Task: estimate the ωB97M-V//r2SCAN+rVV10 result for the reaction H* + H* → H2(g) (recombinative desorption) at two bonded surface atoms (Si-H and C-H) on H-covered 4H-SiC(11-20) (1.07 nm² cell) (remark: r2SCAN+rVV10 missed its lab check on barriers).
Answer: forward reaction barrier, Ea,fwd 3.70 eV and backward barrier from the adsorbed products 0.65 eV

Q: What does r2SCAN+rVV10 give for the reaction HfCl4 → HfCl3* + Cl* on bare Cu(111) (0.88 nm² cell) (remark: this method missed its lab check on barriers)?
A: The activation energy Ea referenced to the adsorbed state is 0.13 eV and the transition-state energy relative to the separated reactants is -1.11 eV.